With DD-PBE0, we obtain for an O vacancy holding one H in amorphous InGaZnO4 of low density (5.24 g/cm³) (mean over sites) (remark: a learned potential made the glass; not checked against measurements) a lowest single-hop barrier from metal-bound H to hydroxyl, charge state +1 of 1.44 eV and a minimum single-hop migration barrier of H among metal sites, q = +1 of 1.33 eV.